crystal & symmetry & case & method & result & experimental value \\
\hline
Cd2PbSe2Te & P3m1 & - & HSE & calculated smallest direct gap 1.540 eV; hole mass (harmonic mean over directions) 0.441 m_e; median energy of the optical transitions 4.526 eV & - \\
C₇H₃F₂N & P2₁/m, monoclinic & at p = 4 GPa & HSE06+D3(BJ) & calculated smallest direct gap 4.118 eV & - \\
C₂H₁₂F₆N₆Ti & C2/m, monoclinic & +1.2% equibiaxial strain in (001) & HSE06+D3 & calculated smallest direct gap 4.593 eV; energy relative to the unstrained cell 0.454 meV/atom; mean in-plane stress, positive in tension 0.816 GPa & - \\
Bi1 Ga1 Te1 & Pnma, orthorhombic & - & vdW-DF-cx & calculated smallest direct gap 0.416 eV & - \\
sulfurous anhydride (SO₂) & Aea2, orthorhombic & - & HSE06+D3 & calculated smallest direct gap 5.179 eV; hole mass (harmonic mean over directions) 2.058 m_e & - \\
Mg2 Pb3 S3 Se2 & Imm2, orthorhombic & at p = 8 GPa & r²SCAN+D3(BJ) & calculated smallest direct gap 0.795 eV & - \\
Ba3 O9 Ti2 Zr1 & Amm2, orthorhombic & +1% biaxial (001) strain at constant perpendicular cell length & HSE & calculated smallest direct gap 3.729 eV & - \\
cotunnite (plumbous chloride) & - & +0.75% shear deformation between [010] and [100] & evGW@r²SCAN & calculated smallest direct gap 5.923 eV & unstrained PbCl2 (orthorhombic, Pnma): band gap 4.86 eV (5 K, from n=1 and n=2 excitons, assumed hydrogenic, exciton series) \\